DD-PBE0 on HSE06 geometries run on diamond (carbon), Al on a lattice site adjacent to Al on a lattice site, charge +1, spin 1/2, about Cs symmetry, nucleus: C with 4 C at 1.53 to 1.54 Å, 2.4 Å from the atom with the most spin, mean of 2 alike finished: ¹³C Fermi contact term a = 14.6 MHz, b(¹³C) (where A∥ = a + 2b) = 4.96 MHz, Voronoi spin population of the atom = 0.034 electrons
rev-vdW-DF2 run on the reaction TaF5* → TaF4* + F* on Si-terminated TaSi2(10-12) precovered with 15.7 Si per nm², 1.53 nm² cell (remark: the layer has a lower arrangement that the search missed; the surface itself rearranges; the layer is metastable) finished: d_TS(Ta-F), breaking bond = 2.54 Å, magnitude of the TS imaginary frequency with the slab atoms held fixed = 14 cm⁻¹, net adsorbate charge at the transition state from Bader analysis = -0.69 e, zero-point energy correction to the forward activation energy = -0.01 eV
DD-PBE0 on HSE06 geometries run on cubic gallium monoarsenide, Ga-site Ag, charge -1, spin 1/2, about C1 symmetry, nucleus: Ga with 4 As at 2.43 to 2.47 Å, 2.43 Å from the atom with the most spin (remark: sensitive to the k-mesh; the isotropic part lacks core polarization) finished: ⁶⁹Ga isotropic hyperfine coupling = -22.1 MHz, dipolar hyperfine coupling T(⁶⁹Ga) (A∥ = A_iso + 2T) = 2.29 MHz
rev-vdW-DF2 run on uncoated W2N(001) in the tetragonal β-Mo2N structure type, ordered monolayer of the thiol C4H10S (R-SH → RS* + ½ H2, R = butyl), 3.64 molecules/nm², 2 per cell (remark: not checked against measurements; the uncoated surface has a lower, rebuilt form) finished: monolayer formation energy per molecule from the uncoated substrate and the vapor (negative values favorable) = -2.52 eV, SAM formation energy per area vs the unfunctionalized surface and gas-phase precursor (favorable when negative) = -9.2 eV/nm²
ωB97M-V/SMD//B3LYP-D4 run on second transition state in the aqueous oxidation of the Si-Si bond of SiHF-Si on an edge of a ten-atom cage cut from silicon and capped with H, as on a (100) face (a cluster model of silicon) by ClO⁻, 3 further explicit waters, etchant at 1 mol/L, multistep oxidation; at this point: Si-O forms, Si-Si breaks and O-Cl breaks finished: WBI of the Si–Si bond to the leaving group = 0.72, intrinsic atomic orbital (IAO) charge on the Si center = 0.89 e, leaving-silicon IAO charge = 0.03 e
transition-state theory on RPBE with r2SCAN+rVV10's prefactor run on single Re adatom on the Rh(100) surface (remark: the same calculation in r2SCAN+rVV10 missed its lab check on barriers; the adatom is metastable, as it's lower once it enters or rearranges the surface) finished: site-to-site jump frequency per path along the easiest direction at 25 °C = 6.4e-14 s⁻¹, site-to-site jump frequency per path along the easiest direction at 100 °C = 9.2e-09 s⁻¹, site-to-site jump frequency per path along the easiest direction at 250 °C = 0.0070 s⁻¹, site-to-site jump frequency per path along the easiest direction at 400 °C = 13 s⁻¹
LAK on r2SCAN geometries run on GaN:Pb (P63mc, [Pb] = 2.7×10²¹ cm⁻³, 6.25% of Ga sites), periodic neutral impurities, r2SCAN lattice of the undoped host, spin-orbit coupling neglected (remark: not checked against measurements; its carriers are neither clearly free nor bound) finished: energy shift on doping of the lowest component of the split valence band maximum in the minority-spin channel = -0.373 eV, minority-spin spectral weight carried by the lowest level arising from the splitting of the valence band maximum (VBM) = 9 %, doping-induced shift of the second-lowest level of the split valence band edge (minority spin) = 0.090 eV, spectral weight of the second-lowest minority-spin level derived from the valence-band edge = 84 %
harmonic transition-state theory on r2SCAN+rVV10//rev-vdW-DF2 run on cleavage of N2H4* to 2 NH2* on Ru(10-15) at 1.8 EtCp nm⁻² precoverage, simulation cell of 1.69 nm² in the surface plane (remark: the same calculation in rev-vdW-DF2 missed its lab check on clean surfaces' barriers; any barrier to entering the layer is left out) finished: log10(reaction probability per collision from the gas) at 300 °C, site blocking by the layer ignored = 0.0
HSE06 run on beta-trisilicon tetranitride, Si-site Ti adjacent to Si-site C, charge -1, spin 1/2, about Cs symmetry, nucleus: Si with 4 N at 1.68 to 1.76 Å, 3.01 Å from the atom with the most spin, mean of 2 alike (remark: the isotropic part lacks core polarization) finished: weakest principal silicon-29 hyperfine coupling = -8.09 MHz, intermediate-magnitude principal value of the ²⁹Si hyperfine tensor = -9.29 MHz, ²⁹Si principal hyperfine coupling constant of largest magnitude = -9.42 MHz
B3LYP-D4/C-PCM run on first transition state in the aqueous cleavage of the Si-O bond of SiF-O at a corner of the cube Si8O12, whose other corners bear H (a cluster model of SiO2) by water, 3 further explicit waters, in pure water, associative path; at this point: Si-O forms finished: Si–O distance to the leaving group = 1.628 Å, silicon–oxygen separation along the forming bond = 2.244 Å, bond angle between the attacking and departing groups = 80 °
r2SCAN+rVV10 run on bare Mo(110) surface, band of the wag of H bonded to Mo and Si (the higher in wavenumber of 2 such; one mode per cell) at the reacting site before the step SiH2Cl* → SiH2* + Cl* (earlier: SiH2Cl2 dissociates at its bond to Cl), lateral cell size 1.1 nm² (remark: not checked against measurements) finished: IR intensity per cell from the dynamic dipole normal to the surface = 3.6 km/mol
RPBE + harmonic transition-state theory on rescaled r2SCAN geometries and vibrations run on molybdenum mononitride in Pnma, No. 62, Ar interstitial migration, Ar_N configuration at rest, fastest-diffusing direction [010], Ar pressure 1 bar, dilute-solution approximation, compound formation suppressed (remark: not checked against measurements; the defect's cell may have distorted, which slightly raises its energy; the small cell strains the interstitial, raising its energy; the barrier along one axis is at rougher settings; one hop wasn't confirmed by a DFT saddle, so a barrier may be higher) finished: common logarithm of the permeability coefficient in atoms per metre per second at 100 °C = -184.9, common logarithm of the permeability coefficient in atoms per metre per second at 400 °C = -96.1, common logarithm of the permeability coefficient in atoms per metre per second at 800 °C = -54.9
r2SCAN run on In2O3 in the amorphous phase, O atom (bonded to 3 In; 3.05 Å from the defect) at an O vacancy holding one H (charge +1; as H on metal; the missing O was bonded to 4 In; nearest metals In at 2.0 Å, In at 2.1 Å, In at 2.2 Å, In at 2.9 Å and In at 3.5 Å) (remark: not checked against measurements; a learned potential made the glass; without the cell's charged background, about 0.2 eV higher per unit of positive charge; with the core hole its sign may differ) finished: initial-state contribution to the O 1s binding energy shift from the average over O atoms in the defect-free film = -0.24 eV, initial-state chemical shift of the O 1s XPS binding energy from the same atom's defect-free value = -0.06 eV
optB86b-vdW run on 1L-SnS2 on polar 1L-CuBiP2S6, √3×√3/1×1 supercell, twist angle 30°, polar layer strained to match, its polarization pointing toward SnS2, which is on its Cu side (remark: not checked against measurements) finished: CBM of SnS2 relative to the CBM of the polar layer = -1.316 eV, E_C of SnS2 relative to E_vac on the polar-layer side of the stack = -5.599 eV
PBEsol at r2SCAN's lattice run on zinc-blende ZnSe in F-43m, vacancy of Se next to interstitial H, charge -1, C2v symmetry (remark: the cell may be too small) finished: average H–Zn bond length (2 bonds of the defect H, 64-site supercell, single k-point) = 1.735 Å
transition-state theory on rev-vdW-DF2 with r2SCAN+rVV10's prefactor run on single Zn adatom on clean α-Al2O3(0001) (remark: the same calculation in r2SCAN+rVV10 missed its lab check on barriers; only a scale, as the barrier is under 3 kT) finished: site-to-site jump frequency per path along the easiest direction at 250 °C = 2.3e+11 s⁻¹, site-to-site jump frequency per path along the easiest direction at 400 °C = 4.2e+11 s⁻¹
CCSD(T) with measured sublimation enthalpies and rev-vdW-DF2's formation energy of the solid run on WCl6(g) + 5/2 Si2H6(g) → WSi2(s) + 3 SiCl2(g) + 15/2 H2(g) finished: enthalpy of reaction at 298 K = -2.18 eV
r2SCAN run on elemental tantalum in Im-3m, No. 229, fully relaxed (123)[-1-11] shear deformation (remark: past the first instability in r2SCAN) finished: shear force per unit deformed area at 17.5% shear strain = 6.23 GPa, shear force per unit deformed area at 19.8% shear strain = 6.34 GPa, shear force per unit deformed area at 21% shear strain = 6.32 GPa, shear force per unit deformed area at 22.8% shear strain = 6.13 GPa, shear force per unit deformed area at 24.5% shear strain = 5.68 GPa
G0W0@ωB97X-D3(BJ)//ωB97X-D3(BJ) run on gaseous Pt(CO)3(CNMe), name: tricarbonyl(methyl isocyanide)platinum (remark: not checked against measurements) finished: binding energy of the occupied level numbered 13 from the HOMO, degenerate sets counted once = 30.4 eV, binding energy of the occupied level numbered 14 from the HOMO, degenerate sets counted once = 34.5 eV
RPBE at r2SCAN's lattice run on monoclinic zirconium oxide, Zr-site Ti adjacent to O-site N, defect charge +3, O site with CN = 3, C1 point symmetry finished: mean N–O distance (defect N to 2 O neighbours) = 1.453 Å
harmonic transition-state theory on rev-vdW-DF2 run on SiH2I2* → SiHI2* + H* elementary reaction on Si-terminated MnP-type RhSi ((011) facet, axes b < a < c) with an F precoverage of 10.1 per nm², simulation cell of 1.58 nm² in the surface plane (remark: this method missed its lab check on clean surfaces' barriers; the surface itself rearranges; the layer rearranges into a lower form than its reference; the layer has a lower arrangement that the search missed; the barrier may be too high, as the path starts above the reactants' lowest state; counts from the reactant's rearranged layer; the top may be too high, as its layer is in a higher form than the reactant's; may include a further rebuilding of the surface) finished: log10 k_f(200 °C) in s⁻¹ = -11.0, log10 k_f(300 °C) in s⁻¹ = -7.0, log10 k_f(400 °C) in s⁻¹ = -4.1
binary-encounter-Bethe (BEB) theory on G0W0 levels//ωB97X-D3(BJ) run on gaseous Al(vinyl)3, name: trivinylaluminium (remark: not checked against measurements) finished: total electron impact ionisation cross-section at 12 eV = 1.16 Å², total electron impact ionisation cross-section at 15 eV = 3.52 Å², total electron impact ionisation cross-section at 20 eV = 7.88 Å², total electron impact ionisation cross-section at 30 eV = 14.0 Å², total electron impact ionisation cross-section at 50 eV = 18.5 Å², total electron impact ionisation cross-section at 70 eV = 19.1 Å²
HSE06 band edges on the r2SCAN+rVV10 line-up run on short-circuited TiC(111)/wz-ZnO(0001)/TiC(111) heterostructure with each electrode terminated by its Ti plane, single-domain film of 8 cation layers, rocksalt TiC strained to the film lattice (remark: this method missed its lab check; the electrode is strained by up to 5.7%; an interface reacted; sensitive to the k-mesh; a band edge is near the Fermi level in r2SCAN+rVV10, so carriers may spill into the film) finished: φ_Bn at the interface where P points from the electrode into the film = -0.78 eV, n-type Schottky barrier with polarisation pointing towards the interface = 0.85 eV, hole SBH at the interface on the tail side of the polarization vector = 3.33 eV, hole injection barrier at the electrode to which the polarization points = 1.69 eV
r2SCAN run on In-Ga-Zn oxide (amorphous, 3:1:1 metal atomic ratio), O atom (bonded to 2 In and 2 Zn; 3.93 Å from the defect) at an O vacancy with one H 2.9 Å away (charge -1; as H on metal; the missing O was bonded to 2 In, 1 Ga and 1 Zn; the metals nearest to the vacant site are In at 1.4 Å, Ga at 1.7 Å, In at 2.5 Å, Zn at 2.5 Å and In at 3.6 Å) (remark: not checked against measurements; a learned potential made the glass; metals trap two of the electrons, and in HSE06 such forms are almost never as stable as charge +1; without the cell's charged background, about 0.2 eV higher per unit of positive charge; with the core hole its sign may differ) finished: initial-state contribution to the O 1s binding energy shift from the average over O atoms in the defect-free film = 0.03 eV, initial-state chemical shift of the O 1s XPS binding energy from the same atom's defect-free value = 0.04 eV